First-principles data

Calculations on AlMgTlI2Br4 in C2, monoclinic with r²SCAN yield an average volume per atom of 34.3 Å3/atom.

Calculations on Ga2AlP2As in I-4m2 with r²SCAN (remark: doubtful) yield an electron effective mass of 0.36 m₀.